First-principles data

[DFT-r2SCAN] Ta3BeB8 (Fmm2): formation energy = -0.51 eV/atom